First-principles data

Crystal, Symmetry, Theory, Remark, Formation enthalpy [eV/atom], experiment
tetragonal AuNi6Pt, P4/mmm, SOGGA, doubtful: it includes the strain energy of another functional's geometry, 0.00, -
Y3Si5N9O, Pbcm, DFT-r2SCAN, -, -1.77, -
trigonal Zn2Au2Pb3P4, P-3m1, DFT-HSE06, doubtful: it includes the strain energy of another functional's geometry, -0.06, -
SrAg2Te2, C2/c, r²SCAN-L, -, -0.77, -
NaCl-type ZnSe, -, HSE06+D3(BJ), doubtful: it includes the strain energy of another functional's geometry, -0.57, "ZnSe (zincblende, F-43m): formation enthalpy = -163.2 kJ/mol (300 K)"
tetragonal Ni2PdTiGe2, P4mm, DFT-r2SCAN, -, -0.46, -
orthorhombic AuZrSb, Pnma, DFT-HSE06, -, -0.49, -
orthorhombic Ir2RuWO8, Cmm2, AM05, doubtful: it includes the strain energy of another functional's geometry, -1.10, -
rhombohedral RhFe3Si4, R3, DFT-PBEsol, -, -0.66, -
tetragonal GaAlNi3W, P4mm, DFT-PBEsol, -, -0.35, -
Ti2Au2C, R-3m, DFT-r2SCAN, -, -0.65, -
ScRh4Al3, R-3m, r²SCAN+SOC, -, -1.16, -
rhombohedral AlB3As4, R3m, DFT (LDA), doubtful: it includes the strain energy of another functional's geometry, 0.00, -
tetragonal In5P2AsSb2, I-4m2, PBEsol+D3, -, -0.11, -
tetragonal Ti2Ga2Y2N, I4/mmm, DFT-r2SCAN, -, 0.03, -
hexagonal Nb6HfP4, P-6m2, DFT-PBEsol, -, -0.89, -
Ca5Bi2OSe, P4/mmm, DFT-PBEsol, -, -1.64, -
tetragonal Pt2SrAs, I-42d, DFT-HSE06, -, -0.84, -
InAl4N2As3, R3m, PET-OMat-S (machine-learned potential), -, -0.28, -
orthorhombic NaBH4, Cmcm, DFT-r2SCAN, -, -0.37, "NaBH4 (Fm-3m): formation enthalpy = -188.6 kJ/mol, or -0.3258 eV/atom (298 K)"
cubic CoSrBa2Se6, Fm-3m, DFT-HSE06, doubtful: it includes the strain energy of another functional's geometry, -1.10, -
tetragonal Ga3Hg4MgCa2, P-4m2, r²SCAN+SOC, -, -0.40, -
orthorhombic ordered ZrSe0.5S0.5, Ama2, DFT-r2SCAN, doubtful: it includes the strain energy of another functional's geometry, -1.50, -
orthorhombic ordered GaP0.2As0.8, Imm2, LAK, doubtful: it includes the strain energy of another functional's geometry, -0.49, -
Nb6MoRu, I4/mmm, PET-OMAD-S (machine-learned potential), -, -0.12, -
YGaCO, R-3m, RPA@r²SCAN, -, -1.59, -
hexagonal CoTi6S2, P-62m, DFT-HSE06, doubtful: it includes the strain energy of another functional's geometry, -0.79, -
UCu5, F-43m, DFT-PBEsol, -, 0.18, -
Ca3Bi3As2PS3, Cm, PET-MAD-S 1.6 (machine-learned potential), -, -1.07, -
rhombohedral AlMg3ScO6, R3m, DFT-r2SCAN, doubtful: it includes the strain energy of another functional's geometry, -3.26, -
trigonal NiCoCl6, P-31m, vdW-DF-cx, -, -0.91, -
trigonal CdB2C8N8, P-3m1, PBEsol+D3(BJ), doubtful: it includes the strain energy of another functional's geometry, 0.32, -